Computed values

| formula | space group | case | functional | remark | result |
|---|---|---|---|---|---|
| tetragonal AlPd₂ScSr | I4̄m2, No. 119 | Al-site Ga (Ga(Al)), substitution level 1/5 | MVS | - | average DOS within approximately ±0.4 eV of the Fermi level 0.683 states/eV per atom |
| rhombohedral In₂Au₂Pd₃ | R3̄m, No. 166 | - | r2SCAN+SOC | - | average DOS within approximately ±0.4 eV of the Fermi level 0.332 states/eV per atom |
| cubic NiCuP | F4̄3m, No. 216 | Ni-site Zn (Zn(Ni)), substitution level 1/8 | LDA | - | average DOS within approximately ±0.4 eV of the Fermi level 0.560 states/eV per atom |
| tetragonal Mo₃Nb₂Ta | P4/mmm, No. 123 | Nb-site Ti (Ti(Nb)), substitution level 1/8 | r2SCAN+SOC | - | average DOS within approximately ±0.4 eV of the Fermi level 0.796 states/eV per atom |
| tetragonal Cu₃Zr₅ | P4/mmm, No. 123 | - | HSE06 | - | average DOS within approximately ±0.4 eV of the Fermi level 0.656 states/eV per atom |
| tetragonal Al₂Nb₂Ti | P4/mbm, No. 127 | - | LDA | - | average DOS within approximately ±0.4 eV of the Fermi level 0.795 states/eV per atom |
| trigonal Au₇Pd₂ | P3̄1m, No. 162 | Au-site In (In(Au)) (next to 6 Au and 6 Pd), substitution level 1/21 | LDA (VWN) | doubtful | average DOS within approximately ±0.4 eV of the Fermi level 0.354 states/eV per atom |
| orthorhombic Mg₆Si₃Ge | Amm2, No. 38 | - | TM | - | average DOS within approximately ±0.4 eV of the Fermi level 0.282 states/eV per atom; mixing enthalpy with respect to P4/mbm Mg₃Si₂ and P4/mbm Mg₃Ge₂ 0.068 meV per atom |
| tetragonal Ag₄LaCaSi₄ | P4/mmm, No. 123 | Si-site Ge (Ge(Si)) (site 1 of 2), substitution level 1/16 | PBEsol | - | average DOS within approximately ±0.4 eV of the Fermi level 0.277 states/eV per atom |
| tetragonal GaZn₃Ag₁₂ | P4/mmm, No. 123 | neutral vacant Zn site (Va(Zn)) (site 2 of 2), 32-atom supercell | PBEsol | - | average DOS within approximately ±0.4 eV of the Fermi level 0.271 states/eV per atom |
| hexagonal AlAu₅ | P6̄2m, No. 189 | neutral H in an interstitial position (Hᵢ), 36-atom supercell | PBEsol | - | average DOS within approximately ±0.4 eV of the Fermi level 0.301 states/eV per atom |
| Nb2MoAlC2 | P3m1 | neutral Mo vacancy (3-fold site), 48-atom cell | HSE06 | - | average DOS within approximately ±0.4 eV of the Fermi level 0.308 states/eV per atom |